Calculated properties

the loss of one O atom from adsorbed N2O to the Ru(0001) surface, leaving N2* and O*, at a CO precoverage of 7.9 per nm² (A = 1.02 nm²) was studied in RPBE//rev-vdW-DF2, where its reverse activation barrier from the separately adsorbed products equals 2.67 eV, its energy of the transition state relative to the gas-phase reactant equals 1.22 eV and its energy of the transition state less that on the clean surface, both relative to the gas equals 1.35 eV. Si2H6* dissociation to 2 SiH3* on Mo(110) pre-covered with 3.6 Br atoms/nm² (A = 1.12 nm²) was studied in r2SCAN+rVV10//rev-vdW-DF2 (remark: the same calculation in rev-vdW-DF2 missed its lab check on clean surfaces' barriers; an adsorbed state may be short-lived; only an estimate, as no saddle converged; further bonds break past the saddle; the top lies below the separated reactants or products), where its reverse activation barrier from the separately adsorbed products equals 2.44 eV. Within RPBE//rev-vdW-DF2, the reaction Al(CH3)2* → Al(CH3)* + CH3* on Al/Ni-terminated NiAl(110) precovered with 6.4 CH per nm² (A = 0.94 nm²) (remark: the layer rearranges into a lower form than its reference; the layer has a lower arrangement that the search missed) is found to have a reverse activation barrier from the separately adsorbed products of 0.17 eV. the reaction O2* → 2 O* on Ir(111) precovered with 9.7 O per nm² (1.03 nm² cell) was studied in RPBE//rev-vdW-DF2 (remark: the barrier may be too high, as the path starts above the reactants' lowest state; the layer rearranges into a higher form than its reference, and a lower one may exist; the search may have missed a lower arrangement of the layer), where its reverse activation barrier from the separately adsorbed products equals 1.27 eV and its energy of the transition state less that on the clean surface, both relative to the gas equals 1.52 eV.